DFT results

Compound; Symmetry; Theory; E_form [eV atom⁻¹]
Ca2CoIr2; Immm, no. 71; DFT (r2SCAN); -0.36